DFT results

Experimentally, unstrained Mg2SiO4 (forsterite, Pnma) has a size of the birefringence of 0.035 (at 589 nm). Experimentally, unstrained Mg2SiO4 (orthorhombic, Pnma) has a refractive index of 1.65 (at 589 nm). AM05 predicts that Mg2SiO4 (space group P-3m1) (+2% (0001) biaxial strain) has an average electronic part of the relative permittivity of 2.800, a static refractive index n(0) averaged over directions of 1.673 and a signed birefringence (nε − nω) of 0.017.

r2SCAN+D4 gives Sr2SF2 (space group I4/mmm) an average electronic part of the relative permittivity of 3.411, a static refractive index n(0) averaged over directions of 1.847 and a signed birefringence (nε − nω) of -0.113.

LDA gives chalcopyrite MgSiAs2 (space group I-42d) (+5.4% shear strain between [001] and [100]) (remark: doubtful) an average electronic part of the relative permittivity of 10.48 and a static refractive index n(0) averaged over directions of 3.237.

PBEsol gives cubic perovskite YbCsCl3 (space group Pm-3m) (+2.4% strain along the [110] axis, no transverse cell relaxation) (remark: doubtful) an average electronic part of the relative permittivity of 2.875 and a static refractive index n(0) averaged over directions of 1.696.

EV93 gives Cs2Rb2Au2AsP (space group Pm) an average electronic part of the relative permittivity of 6.108 and a static refractive index n(0) averaged over directions of 2.471.

r2SCAN+D3(BJ) predicts that BSb (space group P63mc) (remark: doubtful) has an average electronic part of the relative permittivity of 10.46 and a static refractive index n(0) averaged over directions of 3.233.

r2SCAN+D3(BJ)-ATM gives K3Rb3Te2SSe3 (space group R3) (remark: doubtful) an average electronic part of the relative permittivity of 3.488 and a static refractive index n(0) averaged over directions of 1.868.

r2SCAN+D3(BJ)-ATM predicts that MgCs2I2Br2 (space group I4/mmm) has an average electronic part of the relative permittivity of 3.105, a static refractive index n(0) averaged over directions of 1.762 and a signed birefringence (nε − nω) of 0.007.

SOGGA11 gives PdSrO3 (space group C2/m) (+2% (010) biaxial strain) an average electronic part of the relative permittivity of 5.319 and a static refractive index n(0) averaged over directions of 2.306.

r²SCAN gives OsSr2O6 (space group P-3) (remark: doubtful: two programs disagree under PBEsol) an average electronic part of the relative permittivity of 6.181 and a static refractive index n(0) averaged over directions of 2.486.

PBEsol gives SrBeSbH (space group P3m1) an average electronic part of the relative permittivity of 9.905 and a static refractive index n(0) averaged over directions of 3.147.

PBEsol predicts that TlNaSe2S (space group Cm) (remark: doubtful) has an average electronic part of the relative permittivity of 11.82 and a static refractive index n(0) averaged over directions of 3.438.